compound, symmetry, theory, calculated VBM–CBM gap [eV], measured
Ba3InGa2O8, C2/m, hybrid DFT (HSE06), 2.48, -
monoclinic Co2RhIrSe8, "P2/m, No. 10", hybrid DFT (HSE06), 0.00, -
monoclinic C6H9NO5S, "P2_1, No. 4", hybrid DFT (HSE06), 4.90, -
tetragonal Ca2FeAlAsO3, "P4/nmm, No. 129", hybrid DFT (HSE06), 0.00, "band gap = 0 eV (42622 type, a metal, no gap)"
C14H6CrO6S, P-1, hybrid DFT (HSE06), 2.25, -
tetragonal Nb5W4, "I4/mmm, No. 139", DFT (r2SCAN), 0.00, -
orthorhombic lithium perchlorate, "Pnma, No. 62", DFT (r2SCAN), 7.00, -
triclinic C17H13F4NOS, "P-1, No. 2", hybrid DFT (HSE06), 3.83, -
rhombohedral FrBiO3, "R-3, No. 148", hybrid DFT (HSE06), 2.31, -
tetragonal LaScGa2, "P4/mmm, No. 123", DFT (r2SCAN), 0.00, -
rhombohedral PbNi2GeO6, "R3, No. 146", hybrid DFT (HSE06), 1.60, -
Sr2EuSbBr3, P4/mmm, hybrid DFT (HSE06), 1.82, -
Ta5W4Mn, P4/mmm, DFT (r2SCAN), 0.00, -
monoclinic C8H18O4S4, "C2/c, No. 15", r2SCAN+rVV10, 4.25, -
tetragonal RhPd2Ag, "P4/mmm, No. 123", DFT (r2SCAN), 0.00, -
zinc silicate-II, -, hybrid DFT (HSE06), 4.74, "Zn2SiO4 (willemite, R-3): band gap = 5.4 eV"